Calculated properties

BiMnO3 in C2/c, #15 was studied in PBE0, where its volume equals 12.5 Å³ per atom.